crystal & symmetry & case & method & remark & result \\
\hline
Ca2RuAg3O6 & C2/m & - & GAM & not the ground state & maximum local spin moment 2.070 Bohr magnetons \\
monoclinic Y3RhPd2In2Sn & Cm & - & MGGAC & - & D(E) averaged from about 0.4 eV below to about 0.4 eV above EF 0.611 states/eV per atom \\
orthorhombic Ca2Ni4Al3Ga & C222 & - & DFT-HSE06 & doubtful: it includes the strain energy of another functional's geometry & E_f -0.40 eV/atom \\
monoclinic InAu5Sb2 & P2_1/m & (100)-oriented surface, d_slab = 9.7 Å & WC & doubtful: it includes the strain energy of another functional's geometry & E_surf 0.74 J/m² \\
LaCrS3 & Pnma & (010) surface, 3.8 Å film & DFT-r2SCAN & - & E_surf 0.62 J/m² \\
tetragonal YC2 & I4/mmm & (001) surface, 12.3 Å film & DFT-PBEsol & - & E_surf 1.17 J/m² \\
orthorhombic Mg3S2Se & Immm & (010)-oriented surface, d_slab = 10.6 Å & r2SCAN+D4 & - & CBM depth below vacuum 2.51 eV \\
cubic CaYIr4 & F-43m & Lu_Y, 1 in every 4 substituted & DFT-PBEsol & - & D(E) averaged from about 0.4 eV below to about 0.4 eV above EF 0.788 states/eV per atom \\
cubic RhPtSi & F-43m & Ir_Pt, 1 in every 8 substituted & DFT-HSE06 & - & D(E) averaged from about 0.4 eV below to about 0.4 eV above EF 0.285 states/eV per atom \\
BaSrCa4P4 & C2/m & - & DFT (LDA) & - & atomic volume 27.9 Å3/atom \\
tetragonal Co2HfSi2 & I4/mmm & Nb_Si, 1 in every 10 substituted & SG4 & - & D(E) averaged from about 0.4 eV below to about 0.4 eV above EF 0.620 states/eV per atom \\
tetragonal HfPd2Si2 & I4/mmm & (100)-oriented surface, d_slab = 7.8 Å & DFT-PBEsol & - & E_surf 1.97 J/m² \\
orthorhombic La2AlSi & Pmc2_1 & neutral V_La (15-fold site), 32-atom simulation cell, with respect to the elemental phases & DFT-PBEsol & - & defect formation enthalpy ΔHf 3.03 eV \\
Cs2CaCl2I2 & I4/mmm & (100) surface, 5.4 Å film & r2SCAN+D4 & - & ionization potential (IP) 5.86 eV \\
Ru2AgAu3O10 & Pmm2 & - & vdW-DF-cx & doubtful: it includes the strain energy of another functional's geometry & formation energy referenced to the I4mm phases of RuAg2O5 and RuAu2O5 -17.69 meV/atom \\
Hf3Co2NiSi3 & P3m1 & (11-20) surface, 5.9 Å film & SevenNet-l3i5 (machine-learned potential) & - & E_surf 1.62 J/m² \\